DFT results

Formula & Case & Method & Remark & Result \\
\hline
an adatom of Sn on free-standing monolayer 2H-MoTe2 & - & HSE06 & the spin is unsure; may be a broken-symmetry spin state; such sites, shapes and spins missed their lab check & total magnetic moment (spin only) in charge state -1 3 μ_B \\
an O vacancy with added N near the interface of amorphous HfO2 on amorphous InGa3Zn2O8 & 2.0 Å into the amorphous HfO2 from interface 1 & HSE06 & one site in one model & net spin polarization N↑ − N↓ in charge state +1 0.00 μ_B; shortest bond length of the N atom, to O, charge state +1 1.492 Å; partial charge of the nitrogen atom from intrinsic atomic orbitals, charge state +1 -0.71 e \\
interstitial-type O defect near the boundary of non-crystalline SiO2 on non-crystalline InGaZnO4 & 1.7 Å into the amorphous InGaZnO4 from interface 2, bonded to 1 O at charge +2, bonded to 1 Ga + 1 In + 1 Zn at charge -2 & HSE06 & one site in one model & net spin polarization N↑ − N↓ in charge state +2 2 μ_B; shortest interatomic distance from the O atom to a bonded neighbor, O, charge state +2 1.194 Å; partial charge of the oxygen atom from intrinsic atomic orbitals, charge state +2 0.07 e; largest local magnetic moment by Hirshfeld analysis, on O, charge state +2 0.95 μ_B \\
interstitial H near the interface of Al2O3 on Si(001) & 0.2 Å into the Si from interface 2, the lower (001) face of Si against Al2O3, bonded to 1 O at charge +1, bonded to 1 Si at charge -1 & HSE06 & one site in one model; its depth differs with its charge & net spin polarization N↑ − N↓ in charge state +1 0.00 μ_B; shortest bond length of the H atom, to O, charge state +1 0.978 Å; partial charge of the hydrogen atom from intrinsic atomic orbitals, charge state +1 0.37 e \\
Ni adatom on free-standing monolayer GaS & - & HSE06 & such sites, shapes and spins missed their lab check & total magnetic moment (spin only) in charge state +2 2 μ_B; d_min(Ni–S) in charge state +2 2.29 Å; h_Ni above the outer atomic plane (q = +2) 1.15 Å; net atomic charge of Ni from Bader analysis, charge state +2 0.95 e; total magnetic moment (spin only) in charge state +1 1 μ_B; d_min(Ni–S) in charge state +1 2.33 Å \\
V_O near the interfaces of a Hf0.5Zr0.5O2/SiO2 bilayer on Si(001) & 3.7 Å into the amorphous Hf0.5Zr0.5O2 from interface 3, the second interface of SiO2 with Hf0.5Zr0.5O2, at a site bonded to 2 Hf + 1 Zr & HSE06 & one site in one model & net spin polarization N↑ − N↓ in charge state +2 0.00 μ_B; shortest Hf···Hf separation across the vacancy, charge state +2 3.32 Å \\
C on Si's site near the interface of nitrided SiO2 on the polar faces of 4H-SiC & 5.8 Å into the 4H-SiC from interface 1, the Si face, (0001), of 4H-SiC against nitrided SiO2, at a site bonded to 4 C & HSE06 & one site in one model & net spin polarization N↑ − N↓ in charge state -1 1 μ_B; shortest interatomic distance from the C atom to a bonded neighbor, C, charge state -1 1.53 Å; partial charge of the carbon atom from intrinsic atomic orbitals, charge state -1 0.00 e; largest local magnetic moment by Hirshfeld analysis, on C, charge state -1 0.44 μ_B \\
N dangling bond (backed by three Ga) with added F near the interface of Al2O3 on GaN(0001) & interface 2 (Al2O3 on N-polar GaN(000-1)), 1.3 Å into the GaN & HSE06 & one site in one model & net spin polarization N↑ − N↓ in charge state 0 0.00 μ_B; shortest bond length of the F atom, to N, charge state 0 1.438 Å; partial charge of the fluorine atom from intrinsic atomic orbitals, charge state 0 -0.20 e \\
vacant N site near the boundary between Al2O3 and Al0.25Ga0.75N(0001) & d = 6.1 Å from interface 2 into Al0.25Ga0.75N, (000-1) N-face of Al0.25Ga0.75N abutting Al2O3, NN: 1 Al + 3 Ga & HSE06 & one site in one model & net spin polarization N↑ − N↓ in charge state +2 1 μ_B; shortest Al-Ga distance across the vacancy in charge state +2 3.50 Å; largest local magnetic moment by Hirshfeld analysis, on Ga, charge state +2 0.15 μ_B \\
an O dangling bond (backed by one Hf) near the interface of amorphous HfO2 on monolayer MoS2 & 2.0 Å into the amorphous HfO2 from interface 1 & HSE06+D3(BJ) & one site in one model & net spin polarization N↑ − N↓ in charge state -1 0.00 μ_B; shortest bond length of the O atom, to Hf, charge state -1 1.886 Å; partial charge of the oxygen atom from intrinsic atomic orbitals, charge state -1 -0.73 e \\
C_O + F near the interface of amorphous HfO2 on amorphous In2O3 & at a depth of 6.4 Å in amorphous In2O3 from interface 1 & HSE06 & one site in one model & net spin polarization N↑ − N↓ in charge state +3 0.00 μ_B \\
V_O–H complex near the a-Al2O3/a-In3GaZn2O8 interface & at a depth of 0.4 Å in amorphous Al2O3 from interface 1 & HSE06 & one site in one model; the passivant doesn't stay bonded at the defect; its depth differs with its charge & net spin polarization N↑ − N↓ in charge state +3 0.00 μ_B; shortest bond length of the H atom, to O, charge state +3 0.971 Å; partial charge of the hydrogen atom from intrinsic atomic orbitals, charge state +3 0.40 e \\
O vacancy with added 2 H near the interface of HfO2 on Si(001) & 0.3 Å into the amorphous HfO2 from interface 1, the upper (001) face of Si against HfO2 & HSE06 & one site in one model; the passivant doesn't stay bonded at the defect; its depth differs with its charge & net spin polarization N↑ − N↓ in charge state +2 0.00 μ_B \\
substrate-free 1L h-BN with one adsorbed Li atom & - & HSE06 & such sites, shapes and spins missed their lab check & total magnetic moment (spin only) in charge state +1 0.0 μ_B; d_min(Li–N) in charge state +1 2.20 Å; net atomic charge of Li from Bader analysis, charge state +1 0.92 e; total magnetic moment (spin only) in charge state 0 1 μ_B; d_min(Li–N) in charge state 0 4.18 Å; net atomic charge of Li from Bader analysis, charge state 0 0.05 e \\
O vacancy plus added H and F near the interface between amorphous Al2O3 and the amorphous InGaZnO4 beneath it & at a depth of 0.7 Å in amorphous InGaZnO4 from interface 2 & HSE06 & one site in one model & net spin polarization N↑ − N↓ in charge state +1 1 μ_B; largest local magnetic moment by Hirshfeld analysis, on O, charge state +1 0.51 μ_B \\
free-standing graphene sheet with one S atom on it and a V6 pore (one missing hexagon) whose 6 edge atoms are replaced by O & at the penetration transition state & HSE06-D3(BJ) on r2SCAN+rVV10 geometries & - & net spin magnetic moment μs 2 μ_B \\
N vacancy near the SiO2/Si3N4 interface & 3.1 Å deep in the a-Si3N4 layer measured from interface 1, bonded to 3 Si & HSE06 & one site in one model & net spin polarization N↑ − N↓ in charge state -1 0.00 μ_B; shortest Si···Si separation across the vacancy, charge state -1 2.73 Å \\
Si dangling bond (Si₂O back-bonds) near the interface of SiO2 with Si0.75Ge0.25(001) strained to the Si lattice & distance from interface 2 into the Si0.75Ge0.25: 0.8 Å & HSE06 & one site in one model & net spin polarization N↑ − N↓ in charge state 0 1 μ_B; shortest bond length of the Si atom, to O, charge state 0 1.634 Å; partial charge of the silicon atom from intrinsic atomic orbitals, charge state 0 0.55 e; largest local magnetic moment by Hirshfeld analysis, on Si, charge state 0 0.53 μ_B \\
a Si vacancy near the interface of pseudomorphic Si0.75Ge0.25 on Si(001) & 0.7 Å into the Si from interface 1, at a site bonded to 4 Si & HSE06 & one site in one model & net spin polarization N↑ − N↓ in charge state +1 1 μ_B; shortest Si···Si separation across the vacancy, charge state +1 3.01 Å; largest local magnetic moment by Hirshfeld analysis, on Si, charge state +1 0.44 μ_B \\
interstitial-type H defect near the boundary of non-crystalline Al2O3 on non-crystalline InGa3Zn2O8 & depth of 1.4 Å in amorphous InGa3Zn2O8 from interface 2, 1 O neighbor(s) in charge state +1, 2 Ga neighbor(s) in charge state -1 & HSE06 & one site in one model & net spin polarization N↑ − N↓ in charge state -1 0.00 μ_B; shortest bond length of the H atom, to Ga, charge state -1 1.8 Å; partial charge of the hydrogen atom from intrinsic atomic orbitals, charge state -1 -0.23 e \\
oxygen vacancy near the interface of silicon (110) with SiO2 & 4.7 Å deep in the a-SiO2 layer measured from interface 2, bonded to 2 Si & HSE06 & one site in one model & net spin polarization N↑ − N↓ in charge state 0 0.00 μ_B; shortest Si···Si separation across the vacancy, charge state 0 2.38 Å \\
single S atom adsorbed on a free-standing 2H-WS2 monolayer at +4% biaxial strain & - & HSE06 & such sites, shapes and spins missed their lab check & total magnetic moment (spin only) in charge state 0 0.0 μ_B \\
Sn substituting for Se in free-standing monolayer InSe & - & HSE06 & such sites, shapes and spins missed their lab check & total magnetic moment (spin only) in charge state +2 2 μ_B; d_min(Sn–Se) in charge state +2 2.68 Å; net atomic charge of Sn from Bader analysis, charge state +2 0.21 e; total magnetic moment (spin only) in charge state +1 1 μ_B; d_min(Sn–Se) in charge state +1 2.71 Å; net atomic charge of Sn from Bader analysis, charge state +1 0.12 e \\
an extra Mg atom in silicon-rich hydrogenated amorphous silicon nitride (SiN:H) with 13% H & charge 0, mean over cells & r²SCAN & the glass is a bond-switching model & total spin moment at the transition state (TS) of the hop 0 μ_B; d_min(Mg–X), X = any atom, migration saddle point 1.89 Å; strain energy of the glass at the transition state of migration 3.96 eV \\
HfO2 on SiO2 on Si(110) & Si dangling bond (backed by three Si, a centre of the Pb family) near the interface, distance from interface 1 0.9 Å, within Si, upper (110) face adjoining SiO2 & HSE06 & one site in one model & net spin polarization N↑ − N↓ in charge state 0 1 μ_B; shortest interatomic distance from the Si atom to a bonded neighbor, Si, charge state 0 2.298 Å; partial charge of the silicon atom from intrinsic atomic orbitals, charge state 0 -0.09 e; largest local magnetic moment by Hirshfeld analysis, on Si, charge state 0 0.52 μ_B \\
vacant O site near the interface of orthorhombic-phase Hf0.5Zr0.5O2(100) on amorphous SiO2 & interface 1, 0.7 Å deep in orthorhombic Hf0.5Zr0.5O2, 1 bonds to Hf and 1 to Zr & HSE06 & one site in one model & net spin polarization N↑ − N↓ in charge state +2 0.00 μ_B; shortest Zr-Hf distance across the vacancy in charge state +2 3.90 Å \\
near-interface V_O, monoclinic HfO2(001) on amorphous SiO2 & 0.6 Å from interface 2 in a-SiO2, coordinated by 1 Hf and 1 Si & HSE06 & one site in one model & net spin polarization N↑ − N↓ in charge state +2 0.00 μ_B; shortest Si-Hf distance across the vacancy in charge state +2 3.82 Å \\
one H2 molecule on free-standing graphene with a divacancy whose 4 rim atoms are replaced by N & dissociated and chemisorbed & r2SCAN+rVV10 & one such state, which may not be the lowest & net spin magnetic moment μs 0.00 μ_B \\
one F atom on free-standing monolayer h-BN with a divacancy & where it lands & rev-vdW-DF2 on r2SCAN+rVV10 geometries & bonds of the sheet break open & net spin magnetic moment μs 1 μ_B \\
substitutional Si on an Hf site near the amorphous HfO2/amorphous InGaZnO4 interface & 2.5 Å deep in the a-HfO2 layer measured from interface 2, bonded to 6 O & HSE06 & one site in one model & net spin polarization N↑ − N↓ in charge state 0 0.00 μ_B; shortest bond length of the Si atom, to O, charge state 0 1.619 Å; partial charge of the silicon atom from intrinsic atomic orbitals, charge state 0 1.70 e \\
single NO molecule on a pristine freestanding hexagonal SiO2 bilayer & at the penetration transition state & HSE06-D3(BJ) on r2SCAN+rVV10 geometries & - & net spin magnetic moment μs 1 μ_B; calculated HOMO–LUMO gap at the Γ point in a periodic sheet of 84 atoms 2.72 eV \\
interstitial-type H defect near the boundary of non-crystalline HfO2 on non-crystalline In3GaZn2O8 & on the a-In3GaZn2O8 side, 3.0 Å from interface 1, bonds: 1 O at charge +1, 1 Hf and 1 Zn at charge -1 & HSE06 & one site in one model & net spin polarization N↑ − N↓ in charge state 0 1 μ_B; partial charge of the hydrogen atom from intrinsic atomic orbitals, charge state 0 0.05 e; largest local magnetic moment by Hirshfeld analysis, on H, charge state 0 0.60 μ_B \\